We ran r²SCAN on Ti4CO5 [C2] and found that its E_f is -2.7 eV/atom.
We ran TASK on orthorhombic distrontium cerate (Sr2CeO4) [No. 55] and found that its TASK-calculated energy separation between the lowest direct gap and the fundamental gap is 0.08 eV.